We ran TASK on r2SCAN+rVV10 geometries on tetragonal (P4mm) BaTiO₃(001) sandwiched between RuO₂-terminated SrRuO₃(001) electrodes under short-circuit conditions (17 cation planes thick, ending in BaO, cubic perovskite SrRuO3 strained to fit the film, abrupt single-domain model, with Pb in place of all the outermost cations at its top interface, polarized away from the top interface) (remark: not checked against measurements; a band edge is near the Fermi level in r2SCAN+rVV10, so carriers may spill into the film) and found that its out-of-plane electric field in the film (negative when opposite to the polarization) is -2.4 MV/cm.
When Hᵢ diffusion in TaN in P6̄2m, #189 (w/o tunneling, ∥ [001] (fastest axis), P_H₂ = 1 bar, hypothetical dilute solid solution with no compound formed) is calculated with r2SCAN + harmonic transition-state theory (remark: not checked against measurements), the log10 permeability in atoms/(m·s) at 100 °C is -25.9, the log10 permeability in atoms/(m·s) at 400 °C is -5.7 and the log10 permeability in atoms/(m·s) at 800 °C is 3.6.
When a Zn atom (bonded to 4 O; 3.81 Å from the defect) at an O vacancy holding one H (charge +1; as H on metal; the missing O was bonded to 1 In and 3 Ga; nearest metals Ga at 2.0 Å, Ga at 2.3 Å, Ga at 2.4 Å, In at 2.5 Å and Ga at 3.7 Å) in amorphous InGaZnO4 is calculated with LAK on r2SCAN geometries (remark: such values missed their lab check; a learned potential made the glass), the zinc-67 quadrupolar coupling C_Q is -22.0 MHz.
When C trapped at a vacancy of Ir in IrSi in Pnma is calculated with r2SCAN meta-GGA (remark: not checked against measurements), the common logarithm of the vacancy content per matrix atom that puts half of the C in C–vacancy complexes at 100 °C is -7.1, the common logarithm of the vacancy content per matrix atom that puts half of the C in C–vacancy complexes at 400 °C is -4.0 and the common logarithm of the vacancy content per matrix atom that puts half of the C in C–vacancy complexes at 800 °C is -2.6.
We ran HSE06 hybrid DFT on the nitrogen-on-oxygen substitutional defect in amorphous indium-gallium-zinc oxide (In:Ga:Zn molar ratio of 1:4:1) (site average) (remark: a learned potential made the glass; not checked against measurements, and a related check on crystals missed) and found that its V_O filling energy per ½N₂ (charge 0 vacant, -1 occupied, εF at the CBM, negative if energy is released) is -0.19 eV and its V_O filling energy per ½N₂ (charge +2 vacant, -1 occupied, εF at the CBM, negative if energy is released) is -0.77 eV.
We ran RPBE-D3//r2SCAN+rVV10 on CH₃F adsorbed on the α-cristobalite SiO₂ (101) surface (4.9 single silanols nm⁻²) (adsorbed without dissociation, 0.61/nm²) (remark: the same calculation in r2SCAN+rVV10 missed its lab check) and found that its energy of adsorption, negative when adsorption is favorable is -0.32 eV.
When aqueous-phase Si–O bond scission by H₃PO₄ in the Si model cluster SiH₂(SiH₃)-OH (associative pathway, 3 additional explicit waters, etchant concentration 1 mol/L) is calculated with ωB97M-V/C-PCM//B3LYP-D4 (remark: this method missed its lab check; the change with temperature is unreliable), the log10 of the reaction rate per bond in 1/s from the Eyring equation at 80 °C with 1 M etchant is 3.5 and the log10 of the reaction rate per bond in 1/s from the Eyring equation at 160 °C with 1 M etchant is 3.6.
We ran rev-vdW-DF2 on C2H4 adsorbed on Ru/Si-terminated CsCl-type RuSi(110) (remark: this method missed its lab check on binding energies) and found that its harmonic Gibbs free energy of adsorption at 10 Pa and 200 °C is 0.24 eV, its harmonic Gibbs free energy of adsorption at 10 Pa and 300 °C is 0.48 eV and its harmonic Gibbs free energy of adsorption at 10 Pa and 400 °C is 0.72 eV.
We ran a collision-limit estimate on ωB97M(2)//PBE0-D3(BJ) on the gas-phase reaction Ge(CH2SiMe3)Cl3 → GeCl3 + CH2SiMe3 (remark: not checked against measurements) and found that its log10 of an upper bound on the high-pressure rate constant in s⁻¹ at 200 °C is -17.6, its log10 of an upper bound on the high-pressure rate constant in s⁻¹ at 300 °C is -10.9 and its log10 of an upper bound on the high-pressure rate constant in s⁻¹ at 400 °C is -6.2.
When polar orthorhombic (Pca21) HfO2 with Fe on 18.8% of the cation sites and compensating vacancies on 4.69% of the O sites (stress-free, one quasi-random Hf26Fe6O61 cell, uniform polarization reversal with the polar and spacer layers swapping roles) is calculated with DFT (PBEsol) (remark: not checked against measurements; an electronic state is unsure), the polarization switching barrier is 23.4 meV per formula unit, the energy difference between the reversed and initial states at fixed dopant positions is 12.1 meV per formula unit and the c-axis spontaneous polarization, half the polarization change on switching is 40.5 μC/cm2.
When outward hopping of H at the Al termination of Al₃Ta(110) (1.4 H atoms/nm², from the most stable subsurface site within 2.15 Å of the surface to the most stable surface site) is calculated with r2SCAN+rVV10 on rescaled rev-vdW-DF2 geometries (remark: not checked against measurements), the effective barrier for the overall process, ZPE not included is 0.31 eV.
We ran ωB97M-V/C-PCM//B3LYP-D4 on the aqueous cleavage of the Si-N bond of Si(OH)3-NH2 (a cluster model of silicon nitride) by acid hydrolysis with H3O⁺ (no further explicit waters, etchant at 1 mol/L, associative path) (remark: this method missed its lab check; with so few waters the separated reactants lie too high, so the etchant seems too reactive) and found that its Gibbs energy change ΔG for forming the prereaction complex from the separated reactants at 25 °C is -91.4 kJ/mol, its Gibbs free energy of the first transition state (Si-O bond formation) relative to the separated reactants at 25 °C is -89.1 kJ/mol, its G_rel of the intermediate (adduct, 25 °C, separated reactants as reference) is -84.6 kJ/mol, its ΔG(separated reactants → TS2) for Si–N bond cleavage with transfer of hydrogen at 25 °C is -17.3 kJ/mol and its G_rel of the product complex (25 °C, reference: infinitely separated reactants) is -163.8 kJ/mol.
When the etch step (*Si)3SiF + H2O2(g) → (*Si)2SiF(OH) + *Si(OH) (H2O2 breaking the Si-Si back bond) on mono-H-terminated Si(111), one H per top-layer Si (cell area 1.15 nm²) is calculated with ωB97M-V//r2SCAN+rVV10 (remark: not checked against measurements), the reaction energy referenced to the separated reactants is -3.92 eV.
When a free-standing (001) slab, 3.06 nm thick, of NiSi in Pnma, #62 (44 atomic planes, Si termination top and bottom, bulk-truncated d12(Si–Ni) = 0.59 Å, 300 K, I ∥ [010]) is calculated with RPBE on rescaled r2SCAN geometries (remark: not checked against measurements; a slightly lower magnetic state may exist), the conductance per unit width in the ballistic limit is 20.5 G₀/nm, the ballistic conductance per unit cross-sectional area is 0.511 ×10¹⁵ S/m², the ballistic conductance per area normalized to the bulk value is 0.907 and the conductivity relative to bulk at the same constant relaxation time is 0.770.
When the dissociative ionization channel e⁻ + In(O)H → InO⁺ + H + 2e⁻ (gas phase, cation as an ion–neutral complex) is calculated with CCSD(T)//ωB97X-D3(BJ) (remark: not checked against measurements), the 0 K thermochemical limit for the reaction is 11.43 eV.
We ran r2SCAN+rVV10 on Al on S's site in free-standing monolayer 2H-WS2 (remark: a lower bound, as the guest's own compounds aren't counted; not checked against measurements) and found that its neutral dopant formation energy in W-rich conditions with fcc Al as the dopant reference is 2.97 eV and its neutral dopant formation energy in S-rich conditions with fcc Al as the dopant reference is 4.24 eV.
We ran r2SCAN+rVV10//rev-vdW-DF2 on AlH(CH3)F adsorbed on Al-terminated γ-TiAl(110) (remark: the same calculation in rev-vdW-DF2 missed its lab check on binding energies; the slab's lower magnetic state isn't used) and found that its harmonic Gibbs free energy of adsorption at 10 Pa and 200 °C is -0.81 eV, its harmonic Gibbs free energy of adsorption at 10 Pa and 300 °C is -0.55 eV and its harmonic Gibbs free energy of adsorption at 10 Pa and 400 °C is -0.28 eV.
We ran r2SCAN meta-GGA on W at the Al position in cubic AlP (net charge: +1, number of unpaired electrons: 2) and found that its isotropic on-site force constant of W is 18.8 eV/Å².
We ran r2SCAN + Boltzmann transport with a constant relaxation time on SnCu₂Te₃ in Imm2, #44 (r²SCAN geometry, a < c < b setting) (remark: this method missed its lab check on Hall coefficients for a constant mean free path; without dispersion, so weakly bound layers or chains may lie too far apart; its Fermi surface is small, so slight doping could change this greatly; it has a gap, or nearly one, in some functional, so may be no metal; a component's sign depends on the scattering that is assumed; so anisotropic that a polycrystal's value can lie far from the mean) and found that its ordinary Hall coefficient R0 at 295 K in a weak field parallel to a (negative for electron-like carriers) is -266 ×10⁻¹⁰ m³/C, its initial slope dρ_H/dB of the ordinary Hall resistivity for B ∥ b at 295 K (negative if electron-like) is -145 ×10⁻¹⁰ m³/C, its initial slope dρ_H/dB of the ordinary Hall resistivity at 295 K for B ∥ c (negative if electron-like) is -312 ×10⁻¹⁰ m³/C and its 295 K ordinary Hall coeff. (low field, avg. over directions, − for electrons, + for holes) is -241 ×10⁻¹⁰ m³/C.
When Y3Tl5 in Cmcm (r2SCAN structure, axes b < a < c) is calculated with LAK, the ballistic conductance per unit area across the (111) plane is 0.315 ×10¹⁵ S/m².
We ran PBE0-D3(BJ)//ωB97X-D3(BJ) on the gas-phase ion-pair formation e⁻ + ZrF4(CO) → ZrF4⁻ + CO⁺ + e⁻ (remark: not checked against measurements) and found that its 0 K thermochemical limit for the reaction is 13.69 eV.
When the band of the Si-H stretch of SiH3 bonded to C (the higher in wavenumber of 2 such; one mode per cell) at the reacting site after the step SiH4(g) → SiH3* + H* (at two bonded surface atoms (bare Si and bare C)) on 4H-SiC(112̄0) slab with H atoms on the remaining surface sites (simulation cell of 1.1 nm²) is calculated with DFT (PBEsol) (remark: the product may have lower forms), the harmonic vibrational wavenumber ν̃ is 2184 cm^-1.
When Al at the Hf position paired with N at the O position in ordered Hf₀.₅Zr₀.₅O₂ in Pc, #7 (ordered alloy, ground-state structure in each charge state) is calculated with r2SCAN meta-GGA (remark: the supercell may bias an open shell's anisotropy; not checked against measurements), the lowest of the three principal elastic dipole components, charge +1, Fermi level pinned to the VBM (positive = lattice dilation) is 1.0 eV, the intermediate principal double-force moment of the defect (elastic dipole, positive = expansive), charge +1, Fermi level at the top of the valence band is 2.6 eV and the highest principal component of the elastic dipole tensor, P_max (charge state +1, Fermi level at the valence band maximum, positive for expansion of the host) is 4.2 eV.
We ran PBEsol on r2SCAN+rVV10 geometries on a free-standing (100) film of 6 cation layers cut from polar orthorhombic (Pca21) ZrO2 (polar axis c, at -3% biaxial strain, bare) (remark: not checked against measurements) and found that its surface energy per unit area (mean of both faces, relative to the equally strained crystal) is 1.52 J/m², its total energy minus that of the strain-free bulk P21/c structure is 496.3 meV per cation, its E_bulk(parent crystal, same strain) − E_bulk(monoclinic P21/c, unstrained) is 113.2 meV per cation and its absolute difference in E_vac between the top and bottom surfaces is 0.00 eV.